First-principles data

DFT (PBEsol) run on PbBaSr2Te4 (No. 10) finished: formation energy = -1.39 eV per atom